Pd₂AuSnSb in P3m1, neutral Au-on-Sb antisite defect (Au(Sb)), supercell size: 30 atoms by GGA-PBEsol => D(E) averaged from about 0.4 eV below to about 0.4 eV above EF 0.361 states/eV per atom
PtPd4InGe in P4/mmm by MS-B86bl => D(E) averaged from about 0.4 eV below to about 0.4 eV above EF 0.554 states/eV per atom
CdSnS₂ in P4/mmm, In incorporated on the Sn sublattice (In(Sn)), 1 out of 8 by SCAN (remark: doubtful: it includes the strain energy of another functional's geometry) => substitutional energy -0.3 eV
Pd5Ni7 in Cmmm by OFR2 => net magnetization 0.6 μB per atom
Fr₂ScAgCl₆ in Fm-3m by r2SCAN meta-GGA => enthalpy of formation -2.1 eV/atom
Fe₈Pt₆CoPd in P-1 by r2SCAN meta-GGA => maximum local spin moment 3.339 Bohr magnetons
CoPt₄Ni₃Si₈ in Pm, Fe incorporated on the Pt sublattice (Fe(Pt)) (site 1 of 4), 1 out of 8 by r2SCAN-L => D(E) averaged from about 0.4 eV below to about 0.4 eV above EF 0.279 states/eV per atom
MgPtCu4 in F-43m, In substituting for Mg, 1 in 4 by rev-vdW-DF2 (remark: doubtful: it includes the strain energy of another functional's geometry) => substitutional energy 0.8 eV
ZnSiO₃ in Pnma by rigid-ion Morse (force field) => elastic Debye temperature θD 750.2 K
FeIr4Zn, (110) film, about 8 Å thick, with Os for the outermost Fe by DFT-LDA => net magnetization 0.1 μB per atom
Li3AlGa2O6 in C2/m by DD-RSH-CAM => computed energy band gap 8.2 eV
ZrTa₂Ir₂Ga₂ (10-11) in R-3m, t_film = 7.4 Å by DFT-LDA => D(E) averaged from about 0.2 eV below to about 0.2 eV above EF 0.704 states/eV per atom